Simulation summary

Within RPBE on rescaled r2SCAN geometries, a free-standing (111) slab, 1.78 nm thick, of Ir (iridium) (Fm-3m) (slab of 8 atomic layers, ordered O adlayer (7.8 atoms/nm²) on the top surface, 300 K, transport along [1-21]) (remark: not checked against measurements) is found to have a ballistic conductance normalised to width of 32.6 G₀/nm, a specific ballistic conductance G_b/A of 1.41 ×10¹⁵ S/m², a (G_bal/A)/(G_bal/A)_bulk of 0.712, an electrical conductivity normalized to the bulk value for the same constant relaxation time of 0.525 and a ballistic conductance ratio G/G_clean (same crystallographic direction) of 0.858.